DFT results

Calculations on a (100) slab of TmFe₂Si₂ [I4/mmm] (thickness t = 3.9 Å) with PBEsol yield a mean nearest-neighbor separation of 2.401 angstrom, a separation of the film's two opposite outermost atomic planes of 2.564 angstrom and a shortest interatomic distance d_min of 2.320 angstrom.
Calculations on a thin (001)-oriented layer of MnAsSe (roughly 8 angstroms thick, using the ordered phase's crystallographic axes, outermost arsenic atoms replaced by bismuth) with PBEsol yield a mean nearest-neighbor separation of 2.372 angstrom, a thickness excluding van der Waals radii of 7.734 angstrom and a nearest-neighbour separation between a substitutional atom and the host film of 2.687 angstrom.
With r2SCAN, we obtain for the (100) surface of V5Pd [C2/m] (17.7 Å film) a mean nearest-neighbor separation of 2.492 angstrom, a separation of the film's two opposite outermost atomic planes of 16.35 angstrom and a shortest interatomic distance d_min of 2.191 angstrom.
Calculations on a (100) slab of CaY₂O₂ [I4/mmm] (thickness t = 9.7 Å) with r2SCAN yield a mean nearest-neighbor separation of 2.458 angstrom, a separation of the film's two opposite outermost atomic planes of 7.783 angstrom and a shortest interatomic distance d_min of 2.150 angstrom.
With r2SCAN, we obtain for the (100) surface of Pt4Pd3Sb [I4/mmm] (6.0 Å film) a mean nearest-neighbor separation of 2.714 angstrom, a separation of the film's two opposite outermost atomic planes of 4.322 angstrom and a shortest interatomic distance d_min of 2.695 angstrom.
Calculations on a (010) slab of HgSbTeI [Cm] (thickness t = 6.4 Å) with HSE06 yield a mean nearest-neighbor separation of 2.755 angstrom, a separation of the film's two opposite outermost atomic planes of 4.775 angstrom and a shortest interatomic distance d_min of 2.699 angstrom.
With r2SCAN, we obtain for the (100) surface of CsRbPdSe2 [Imm2] (15.3 Å film) a mean nearest-neighbor separation of 2.843 angstrom, a separation of the film's two opposite outermost atomic planes of 14.36 angstrom and a shortest interatomic distance d_min of 2.360 angstrom.
With HSE06, we obtain for a (010) slab of Pb₄SnS₃Se₂ [Cm] (thickness t = 8.4 Å) a mean nearest-neighbor separation of 2.713 angstrom, a separation of the film's two opposite outermost atomic planes of 6.770 angstrom and a shortest interatomic distance d_min of 2.587 angstrom.
With r2SCAN, we obtain for a (100) slab of BaNiO₂ [Cmcm] (thickness t = 8.4 Å) a mean nearest-neighbor separation of 2.031 angstrom, a separation of the film's two opposite outermost atomic planes of 7.873 angstrom and a shortest interatomic distance d_min of 1.806 angstrom.
With r2SCAN, we obtain for the (110) surface of MgVRu2 [P4/mmm] (6.3 Å film) a mean nearest-neighbor separation of 2.522 angstrom, a separation of the film's two opposite outermost atomic planes of 4.795 angstrom and a shortest interatomic distance d_min of 2.445 angstrom.
Calculations on a (101̄0) slab of Pt₇Au₂ [P3̄1m] (thickness t = 8.4 Å) with r2SCAN yield a mean nearest-neighbor separation of 2.690 angstrom, a separation of the film's two opposite outermost atomic planes of 7.206 angstrom and a shortest interatomic distance d_min of 2.644 angstrom.
With r2SCAN, we obtain for a (001) slab of WRh₄Pt₄ [I4/mmm] (thickness t = 7.8 Å) a mean nearest-neighbor separation of 2.631 angstrom, a separation of the film's two opposite outermost atomic planes of 5.829 angstrom and a shortest interatomic distance d_min of 2.541 angstrom.
Calculations on the (11-20) surface of Ba2Pt2Al [R-3m] (4.4 Å film) with r2SCAN yield a mean nearest-neighbor separation of 2.708 angstrom, a separation of the film's two opposite outermost atomic planes of 3.486 angstrom and a shortest interatomic distance d_min of 2.480 angstrom.
With HSE06, we obtain for a (100) slab of Sr₄SbTe₂Cl [I4/mmm] (thickness t = 16.3 Å) a mean nearest-neighbor separation of 3.218 angstrom, a separation of the film's two opposite outermost atomic planes of 13.52 angstrom and a shortest interatomic distance d_min of 3.101 angstrom.
Calculations on a (110) slab of Zr₄AuAg [P4/mmm] (thickness t = 9.2 Å) with r2SCAN yield a mean nearest-neighbor separation of 2.914 angstrom, a separation of the film's two opposite outermost atomic planes of 6.869 angstrom and a shortest interatomic distance d_min of 2.890 angstrom.
Calculations on a (100) slab of PtSbSe [Pmn2₁] (thickness t = 10.2 Å) with r2SCAN yield a mean nearest-neighbor separation of 2.525 angstrom, a separation of the film's two opposite outermost atomic planes of 8.146 angstrom and a shortest interatomic distance d_min of 2.454 angstrom.